DFT results

Calculations on the (11-20) surface of ZnIn4P4S (space group R3m) (slab thickness = 8.2 Å) with SCAN+rVV10 (remark: doubtful: it includes the strain energy of another functional's geometry) yield a surface energy per unit area of 0.73 J m-2.
Calculations on the (001) surface of HgP2 (space group P43212) (slab thickness = 4.9 Å) with r²SCAN yield a surface energy per unit area of 0.40 J m-2.